DFT results

Crystal	Space group	Theory	Result
Ca3Ni2Ga4	C2/m	DFT (r2SCAN)	mean Bader basin volume (Ca) 15.0 Å³; mean Bader basin volume (Ni) 21.2 Å³; mean Bader basin volume (Ga) 23.6 Å³
Mg2Ga4Ge	I4/mmm	DFT (r2SCAN)	mean Bader charge (Mg) 1.58 e; mean Bader charge (Ga) -0.56 e; mean Bader charge (Ge) -0.94 e
Ge3S2TeY6	C2/m	r2SCAN+rVV10	unscreened plasma energy of free electrons 2.13 eV; least unscreened plasma energy over polarisations 1.92 eV; lowest plasmon 15.79 eV; sunlight absorbed by an opaque piece 61 %; daylight through a 10 nm film 43 %; width of hyperbolic range 0.00 eV
CaMoO6Y2	P1	r2SCAN+U shifted to the HSE06 gap	refractive index at long wavelengths 2.05; electronic permittivity 4.21; refractive index at 589 nm 2.14; birefringence at long wavelengths 0.097; birefringence at 589 nm 0.145; onset of direct absorption at 1 per μm 2.18 eV
K2CrSb2S6	C2/m	r2SCAN+rVV10	magnetic moment 0.20 μB/atom
Cu2Ge4La3Rh2	Immm	DFT (r2SCAN)	volume 20.3 Å³/atom
In2Ta3Te6	R32	r2SCAN+rVV10	field gradient Vzz (In) -0.76 ×10²¹ V/m²; field gradient's asymmetry (In) 0.00; quadrupole coupling size (In) 14.2 MHz; highest NQR line (In) 2.36 MHz; field gradient Vzz (Te) -5.13 ×10²¹ V/m²; field gradient's asymmetry (Te) 0.58
gratonite As4Pb9S15	-	r2SCAN+rVV10	hole mass (in the ab plane) 3.7 m_e; hole mass (along c) 0.91 m_e
Cs3HBr2	P-3m1	hybrid DFT (HSE06)	theoretical least direct gap 4.30 eV; theoretical band gap with spin-orbit coupling 4.08 eV
AlP2Zr6	P-62m	DFT (r2SCAN)	nearest neighbours (Zr–Al) 2.69 Å; nearest neighbours (Zr–P) 2.73 Å
La2MoN5Ta	P2_1	DFT (r2SCAN)	bulk over shear modulus 1.50; longitudinal sound speed 4.49 km/s; transverse sound speed 2.67 km/s; mean sound speed 2.96 km/s; Debye temperature 363 K; minimum lattice thermal conductivity 0.93 W/(m K)
C5H6O4S3	C2/c	hybrid DFT (HSE06)	theoretical band gap 3.23 eV